First-principles data

* reaction 2 Ni(tmeda)Cl2(g) + 8 SiHCl3(g) → Ni2Si(s) + 2 tmeda(g) + 7 SiCl4(g) + 4 H2(g), tmeda: tetramethylethylenediamine: ωB97M-V with measured sublimation enthalpies and rev-vdW-DF2's formation energy of the solid (remark: this method missed its lab check) heat of reaction at 298 K (ΔH) -2.39 eV
* freestanding (001)-oriented rutile TiO2 (P42/mnm) film 10 cation layers thick, 4 adsorbed H2O per face in a 2×2 cell (84 Å²): one-shot HSE06 on r²SCAN+rVV10 orbitals and geometries (remark: not checked against measurements; these methods wrongly put other TiO2 phases below rutile) 0 K formation energy E_f relative to bulk rutile (P42/mnm) and H2O(g) 85.6 meV per cation
* bis(N,N'-diisopropylacetamidinato)magnesium adsorbed on hydroxylated α-Al2O3(0001), with 15.3 bridging OH per nm², molecularly adsorbed at 0.73 per nm²: rev-vdW-DF2//r²SCAN+rVV10 (remark: not checked against measurements) adsorption energy, negative when adsorption is favourable -1.38 eV
* a free-standing (011) film of 8 cation layers cut from polar orthorhombic (Pca21) HfO2, polar axis c, with 3 × (O replaced by NH) on each face per 37 Å² cell: r²SCAN+rVV10 (remark: not checked against measurements) interplanar spacing of cation planes 1 and 2, indexed from the surface the polarization points toward 1.500 Å, interplanar spacing of cation planes 2 and 3, indexed from the surface the polarization points toward 1.860 Å, interplanar spacing of cation planes 3 and 4, indexed from the surface the polarization points toward 1.903 Å, interplanar spacing of cation planes 4 and 5, indexed from the surface the polarization points toward 1.707 Å, interplanar spacing of cation planes 5 and 6, indexed from the surface the polarization points toward 1.772 Å, interplanar spacing of cation planes 6 and 7, indexed from the surface the polarization points toward 1.863 Å
* gaseous SnH2(CF3), name: dihydrido(trifluoromethyl)tin: ωB97X-D3(BJ) distance from the tin centre to a ligand hydrogen atom 1.709 Å, r(Sn-C) 2.208 Å, angle subtended at Sn by C and H 106 deg, ∠H–Sn–H 111 deg
* indium-doped AlN, rocksalt phase, doping level 16.7% of cation sites, zero external stress, random alloy modelled by one Al40In8N48 SQS: r²SCAN+rVV10 (remark: not checked against measurements) a 4.162 Å
* gas-phase reaction Ir(CH2CHCH2)(CO)3 + HI → IrI(CO)3 + CH3CHCH2: ωB97X-D3(BJ) reaction entropy change ΔS at 298 K and a pressure of 1 bar 39.0 J/(mol K), ΣZPE(products) − ΣZPE(reactants) 10.1 kJ/mol
* gaseous Ge(OH)(acac)⁻, doublet, anion of: (acetylacetonato)(hydroxo)germanium: ωB97X-D3(BJ) zero-point vibrational energy 3.383 eV
* adsorbed Ca atom on Ca-terminated CaSi(110) (CrB structure), lowest-energy termination, no surface reconstruction: PBEsol (remark: the same calculation in r2SCAN missed its lab check on pure metals' adatoms; this ideal face wouldn't be stable in equilibrium) migration barrier parallel to [001] 0.76 eV, E_a of diffusion ∥ [001], formation energy included, stoichiometric crystal at 300 °C 0.93 eV, migration energy E_m for motion across [001] 0.82 eV, diffusion activation energy normal to [001], including the defect formation energy, for the stoichiometric crystal at 300 °C 0.98 eV
* SiH3N(CH3)2 adsorbed on the Mo(111) surface: rev-vdW-DF2 (remark: this method missed its lab check on binding energies; some starts fell apart, so it may be short-lived) harmonic-oscillator adsorption free energy at 10 Pa, 200 °C -0.96 eV, harmonic-oscillator adsorption free energy at 10 Pa, 300 °C -0.68 eV, harmonic-oscillator adsorption free energy at 10 Pa, 400 °C -0.40 eV
* W(110) with 3.5×10¹⁴ Cl/cm² on its terrace, etch step *WCl3 + *Cl → WCl4(g) (the W is an adatom, and takes Cl from the terrace), cell area 1.13 nm²: RPBE//r²SCAN+rVV10 (remark: not checked against measurements; a structure isn't fully relaxed; the open-shell product is less sure) desorption energy (E_des) of the gas-phase product 3.41 eV
* gas-phase ion-pair formation e⁻ + BMe(NEtMe) → BMe⁺ + NEtMe⁻ + e⁻: ωB97M-V//ωB97X-D3(BJ) (remark: not checked against measurements) 0 K thermochemical threshold energy 12.21 eV
* gas-phase reaction Hf(CH3)2Cp2 + HOSiH2OSiH2OH → Hf(OSiH2OSiH2OH)(CH3)Cp2 + CH4, second reactant: a molecular model of a pair of neighbouring silanols; surface modeled: silica: transition-state theory with Eckart tunneling on ωB97M-V//ωB97X-D3(BJ) (remark: not checked against measurements; a proton relay through the neighboring OH wasn't searched, and can be far lower) log10 of the high-pressure-limit rate constant (cm³ molecule⁻¹ s⁻¹) at 100 °C -18.3, log10 of the high-pressure-limit rate constant (cm³ molecule⁻¹ s⁻¹) at 200 °C -18.2, log10 of the high-pressure-limit rate constant (cm³ molecule⁻¹ s⁻¹) at 300 °C -18.2, log10 of the high-pressure-limit rate constant (cm³ molecule⁻¹ s⁻¹) at 400 °C -18.1
* the gas-phase reaction HfCpCl3 + B(OH)(OSiH3)2 → Hf(OB(OSiH3)2)Cl3 + CpH, second reactant: a molecular model of boron's hydroxyl; surface modeled: silica: ωB97X-D3(BJ) newly formed Hf–O bond distance in product 1 1.91 Å, Hf-O Mayer BO (bond formed, product 1) 1.10, first product's Hirshfeld charge on hafnium 0.72 e, H-C bond length in the second product (bond formed by the reaction) 1.11 Å, Mayer bond order of the new H-C bond in the second product 0.92
* Co(PF3)2 on the Al/Co-terminated (110) surface of CoAl: RPBE//rev-vdW-DF2 (remark: the same calculation in rev-vdW-DF2 missed its lab check) formation energy (reference phases: Co(s), HF(g), PH3(g), H2(g)) -2.83 eV
* amorphous InGaZnO4, Ga atom (bonded to 4 O; 3.93 Å from the defect) at an O vacancy holding one H (charge -1; as H on metal; the missing O was bonded to 1 In and 2 Zn; nearest metals Zn at 1.9 Å, In at 2.2 Å, Zn at 2.4 Å, Ga at 3.0 Å and Zn at 3.5 Å): LAK on r²SCAN geometries (remark: such values missed their lab check; a learned potential made the glass; metals trap two of the electrons, and in HSE06 such forms are almost never as stable as charge +1; the sign means little, as η is near 1) ⁷¹Ga quadrupole coupling C_Q (eQV_zz/h) -7.2 MHz